Calculated properties

tetragonal GeN4SiZn2 [I-4]
functional: DFT (r2SCAN)
static dielectric constant ε_0: 9.6

cubic GeIn7O8Rh [F-43m]
functional: DFT (r2SCAN)
static dielectric constant ε_0: 16.5

triclinic KCa2(HPO4)(H2PO4)3·2H2O [P1]
functional: DFT (r2SCAN)
static dielectric constant ε_0: 7.0

hexagonal GaOSbSr [P63mc]
functional: DFT (r2SCAN)
static dielectric constant ε_0: 13.3

cubic MgO [Fm-3m]
functional: DFT (r2SCAN)
static dielectric constant ε_0: 9.8
experimental value: static permittivity 9.8 (periclase)

CaZnVF6 [P-31c]
functional: r2SCAN+U and HSE06
static dielectric constant ε_0: 6.0

orthorhombic O11Zr6 [Pmm2]
functional: DFT (r2SCAN)
static dielectric constant ε_0: 68.4

Ca2InAlS5 [Cmc21]
functional: DFT (r2SCAN)
static dielectric constant ε_0: 16.1

Mg2Te2O7 [Cm]
functional: DFT (r2SCAN)
static dielectric constant ε_0: 10.8

orthorhombic CaCl2 [Pnnm]
functional: r2SCAN and r2SCAN+rVV10
static dielectric constant ε_0: 6.5
experimental value: static permittivity 10.5 (deformed rutile)

monoclinic Cl3MoO [P21/c]
functional: r2SCAN+U+rVV10 and HSE06
static dielectric constant ε_0: 4.9

CdZn2Se3 [Cc]
functional: r2SCAN and r2SCAN+rVV10
static dielectric constant ε_0: 9.6